LAK predicts that CaCu<sub>4</sub>P<sub>2</sub> (space group P4<sub>2</sub>/mnm) (relaxed using the r2SCAN functional) has a product of bulk resistivity and electron mean free path for current along a, with constant mean free path of 47.2 ×10⁻¹⁶ Ω m², a ρλ along the c axis at constant λ of 20.0 ×10⁻¹⁶ Ω m² and a ρλ product (constant mean free path, from the direction-averaged conductivity) of 32.5 ×10⁻¹⁶ Ω m².